r²SCAN+rVV10 run on Ba2CdTe3(100) surface in No. 62 finished: surface energy = 0.56 J/m^2
r2SCAN meta-GGA run on NaYMnWO6 in P21 finished: average volume per atom = 11.8 Å³ per atom
AFQMC on cohesion (against r²SCAN+rVV10) run on MgGa2Te4 in No. 82 finished: cohesive energy correction ΔE_coh from AFQMC = -0.12 eV/atom
r²SCAN+rVV10 run on LiZnP in No. 216 finished: E_form = -0.64 eV/atom
r²SCAN+rVV10 run on In2GeI8(010) surface in No. 12 finished: surface energy = 0.11 J/m^2
r2SCAN meta-GGA run on α′-NaV2O5 finished: E_form = -2.57 eV/atom
the RPA on a second structure type (on r²SCAN's orbitals) run on half-Heusler ScPdSb in F-43m finished: RPA total energy of the PbFCl-type polymorph relative to this structure = 117 meV per atom, absolute value of ΔE_RPA relative to the PbFCl structure type = 117 meV per atom
r²SCAN+rVV10 run on BaTl3 in No. 194 finished: crystal density = 9.59 g/cm³, energy relative to the most stable decomposition products = 5 meV per atom, cohesive energy Ec = 2.70 eV/atom, DOS at the Fermi level = 0.48 per eV per atom
r2SCAN meta-GGA run on Ca6N3I2F in No. 164 finished: E_form = -1.65 eV/atom
r2SCAN meta-GGA run on AlIr2O6(10-10) surface in No. 150 finished: surface energy = 1.85 J/m^2
r²SCAN+rVV10 run on CdSbAs in No. 5 finished: E_form = -0.07 eV/atom
r2SCAN meta-GGA run on beta-ThSi2(20-21) surface finished: surface energy = 1.03 J/m^2